DFT results

crystal	case	method	remark	result
interstitial F in amorphous In-Zn oxide (In:Zn = 5:1)	at a site where it rests at charge -1 as a fluoride ion, with F bonded to Zn at 2.01 Å, In at 2.14 Å, Fermi level at the conduction band minimum, against ½F2	DFT (r2SCAN)	a learned potential made the glass; not checked against measurements; one site in one model	formation energy in charge state -1 -2.56 eV
CH3CH2CHC adsorbate on Ir(111)	-	rev-vdW-DF2	this method missed its lab check	formation energy w.r.t. CH4(g) + H2(g) 2.26 eV
CH2CH2OH adsorbate on W(110)	-	rev-vdW-DF2	this method missed its lab check	formation energy w.r.t. CH4(g) + H2O(g) + H2(g) 0.83 eV
P2 adsorbed on Al-terminated θ-CuAl2(001)	-	rev-vdW-DF2	this method missed its lab check; the surface itself rearranges; some starts fell apart, so it may be short-lived	formation energy w.r.t. PH3(g) + H2(g) -1.70 eV